Calculated properties

Task: estimate the PBEsol result for Li₂O₃Si in Cmc2₁, no. 36 (-1.2% biaxial strain in the (001) plane).
Answer: CBM effective mass 0.55 m₀

Task: estimate the rev-vdW-DF2 result for S₃Se₅W₄ in P3m1, no. 156 (+2% biaxial strain in the (0001) plane, other dimensions held).
Answer: CBM effective mass 0.42 m₀

Q: What does PBE+D3(BJ) give for MgO in Fm-3m?
A: The CBM effective mass is 0.35 m₀.

Task: estimate the r2SCAN result for CdBe4S5 in R3m.
Answer: CBM effective mass 0.71 m₀

Q: What does PBEsol give for Al₂AsB₂N₃ in Pmm2, no. 25 (at 2 GPa)?
A: The CBM effective mass is 0.30 m₀.

Q: What does mBJ give for AsLi₂NbO₆ in R3, no. 146?
A: The CBM effective mass is 1.71 m₀.

Q: What does AM05 give for TlCaLaMoO6 in F-43m?
A: The CBM effective mass is 0.83 m₀.

Q: What does PBEsol give for CdHgS₈Zn₆ in P3m1, no. 156?
A: The CBM effective mass is 0.16 m₀.